Pd7InSb2 in I4/mmm, (100) surface, 6.0 Å film; optB88-vdW; WF: 4.6 eV
intermetallic BaAg2Sn2(100) in I4/mmm, 7.2-Å-thick slab; MS-B86bl; WF: 3.5 eV
yttrium zirconium nitride YZr5N6 in C2/m, (010) slab, 14.6-Å-thick slab; MS-PBEl; WF: 2.4 eV
CaZn2Al2 in P4/nmm, (110) surface, 4.1 Å film; r2SCAN; WF: 3.6 eV
intermetallic Ta2W, film with its surfaces parallel to the (001) planes, ~10 Å thick, outermost Ta replaced by Nb; PBEsol; WF: 3.9 eV
CaTaN2 in R-3m, (10-10) surface, 4.5 Å film; HSE03+SOC; WF: 3.0 eV
titanium niobium carbide Ti2NbC in C2/m, (110) slab, 10.3-Å-thick slab; HISS; WF: 3.1 eV
B19 NbPt(100), 9.2-Å-thick slab; r2SCAN; WF: 4.7 eV